rhombohedral La2Si2Te [R-3m] by r2SCAN → density of states within about 0.2 eV of the Fermi level 0.380 states/eV per atom, Drude plasma energy (mean over directions) 4.314 eV, Drude plasma energy (in the basal plane) 5.235 eV, Drude plasma energy (along c) 1.020 eV, resistivity times mean free path, ρλ (mean over directions) 19.77 10⁻¹⁶ Ω m², resistivity times mean free path, ρλ (in the basal plane) 13.52 10⁻¹⁶ Ω m²
rhombohedral SrBaAsBr [R3m] by PBEsol → static dielectric constant 12.8
Pb3CdSe2Te2 [R3m] by PBEsol → elastic Debye temperature 172.5 K
monoclinic SnGe3SeTe3 [Pm], -1.5% (001) biaxial strain, out-of-plane dimension fixed by r2SCAN+rVV10 → energy relative to the unstrained cell 3.346 meV/atom, mean in-plane stress, positive in tension -1.296 GPa
trigonal GeGaAsS [P3m1] by TM (remark: doubtful) → mean electron effective mass 0.16 m_e
trigonal ordered PbGe3.5Si1.5 [P3m1] by HISS → theoretical band gap 0.00 eV
orthorhombic LaAgMgCa [Imm2] by r2SCAN → volume 28.6 Å³/atom
AuAgBr6 [R-3] by PBEsol → elastic constant C44 10.71 GPa, Poisson's ratio (Hill average) 0.315, longitudinal speed of sound in a polycrystal 1.985 km/s, transverse speed of sound in a polycrystal 1.032 km/s, elastic Debye temperature 113.3 K